Calculated properties

IrRh4Al5 [P4/mmm], (101) surface, 11.7 Å film
functional: r2SCAN+D3(BJ)+SOC
work function: 3.85 eV

RuCoSrGe2 [I-4m2, #119], (100) surface plane, 6.2 Å thick film
functional: PBEsol
work function: 3.89 eV

Ni8Nb, thin film exposing the (100) face, ≈11-Å-thick layer, film plane {110} in the underlying cubic frame, outermost Ni exchanged for Pd
functional: LDA
remark: doubtful
work function: 5.04 eV

InPd2Hf, thin film exposing the (110) face, ca. 10 Å thick, outermost indium exchanged for tin
functional: PBEsol
work function: 4.23 eV

LiNi2Si, (110) film, about 10 Å thick, with Cd for the outermost Li
functional: LDA
work function: 4.62 eV

Pt4NiAu [P4/mmm], (101) surface, 10.7 Å film
functional: r2SCAN+rVV10
work function: 5.16 eV

InAuPdLa [R3m, #160], (11-20) surface plane, 4.7 Å thick film
functional: optB88-vdW
work function: 2.97 eV

Fe2Pt2Ni5, (100) film, about 12 Å thick (on the ordered crystal's own axes), with Pd for the outermost Ni
functional: BEEF-vdW
work function: 5.25 eV

MoPt2SiGe2 [Pmc21], (010) surface, 9.3 Å film
functional: HISS
work function: 4.32 eV

MgRuNiAl [F-43m], (110) surface, 8.4 Å film
functional: PBEsol
work function: 4.32 eV

SnTaS4 [C2/m, #12], two-dimensional crystal, 5-layer
functional: LDA
work function: 5.97 eV

D019 Co3Ti, (10-10) surface plane, 8.7 Å thick film
functional: BEEF-vdW
remark: doubtful
work function: 4.36 eV

Zn3Cu2Rh2 [R-3m, #166], (0001) surface plane, 12.0 Å thick film
functional: PBEsol
work function: 4.72 eV

PdAuIn [R-3m], (11-20) surface, 4.4 Å film
functional: r2SCAN
work function: 4.47 eV

Ga2Mg6N [Fm-3m, #225], (111) surface plane, 14.9 Å thick film
functional: r2SCAN
work function: 3.95 eV

W4V5Nb [P4/mmm, #123], (101) surface plane, 12.0 Å thick film
functional: HSE06
work function: 3.90 eV